DFT results

formula; symmetry; case; method; result
layered lithium cobalt oxide; R3̄m, #166; +1.5% biaxial strain in (0001), no Poisson relaxation; DFT-PBEsol; "mean distance to the nearest neighbour 1.968 Å; shortest distance from Co to its first shell of neighbours 1.921 Å; longest distance from Co to its first shell of neighbours 1.921 Å"
B2 cobalt aluminide; -; -; DFT-PBEsol; "density of states within about 0.2 eV of the Fermi level 0.405 states/eV per atom; mean Fermi velocity 3.076 10⁵ m/s; Drude plasma energy (mean over directions) 4.031 eV; resistivity times mean free path, ρλ (mean over directions) 17.09 10⁻¹⁶ Ω m²; Drude plasma energy (in the basal plane) 3.992 eV; Drude plasma energy (along c) 4.006 eV"